formula, case, functional, remark, "common logarithm of the rate constant of the back reaction in s⁻¹ per site, at 300 °C and unit coverages"
the reaction Ru(dmbd)(CO)3* → Ru(dmbd)(CO)2* + CO* on Ru(10-15), "dmbd: 2,3-dimethylbutadiene", harmonic transition-state theory on r2SCAN+rVV10//rev-vdW-DF2, the same calculation in rev-vdW-DF2 missed its lab check on barriers; a bond is so stretched that an adsorbate may be little more than its pieces; it probably has a faster way to split, -10.0
adsorbed AlH3Cl + adsorbed Cu → adsorbed AlH2Cl + adsorbed CuH on Al-terminated θ-CuAl2(001), -, harmonic transition-state theory on RPBE//rev-vdW-DF2, the saddle has no imaginary mode on a rigid slab, 9.7
the reaction RhH(PF3)2* → Rh(PF3)2* + H* on Rh(111), -, harmonic transition-state theory on RPBE//rev-vdW-DF2, -, 12.3
dissociation of adsorbed SiCl2CH2CHCH2 into adsorbed SiClCH2CHCH2 and Cl on the Ni/Si-terminated NiSi(111) surface, -, harmonic transition-state theory on r2SCAN+rVV10//rev-vdW-DF2, the same calculation in rev-vdW-DF2 missed its lab check on barriers; the surface itself rearranges, 6.0
reaction cyclo[CH(SiI)CHCHCHCH]* → (Cp)* + SiI* on Sc/Si-terminated ScSi(010) (axes c < a < b), -, harmonic transition-state theory on r2SCAN+rVV10//rev-vdW-DF2, "the same calculation in rev-vdW-DF2 missed its lab check on barriers; the program warned about an electronic state; the path may rise further; a lower path, on which other bonds change too, may exist; the barrier may be far too high, as the path may not begin at the reactant's lowest pose; only an estimate, as no saddle converged", -14.3
reaction Mo((CH3)3CNH)(NH)* + H* → Mo(NH)* + (CH3)3CNH2* on Mo/N-terminated β-Mo2N(001), -, harmonic transition-state theory on optB88-vdW//rev-vdW-DF2, "the same calculation in rev-vdW-DF2 missed its lab check on barriers; the program warned about an electronic state; only an estimate, as no saddle converged", 4.8
elementary step *Zn(C2H5)2 + *MoF5 → *Zn(C2H5)2F + *MoF4 on the Mo(110) surface, -, harmonic transition-state theory on rev-vdW-DF2, "this method missed its lab check on barriers; a bond is so stretched that an adsorbate may be little more than its pieces; no saddle, as the path falls straight to the products", 8.4
the reaction CH3NH* → CH3* + NH* on Si-terminated PtSi(011) (axes b < a < c), -, harmonic transition-state theory on optB88-vdW//rev-vdW-DF2, the same calculation in rev-vdW-DF2 missed its lab check on barriers; the surface itself rearranges, -10.9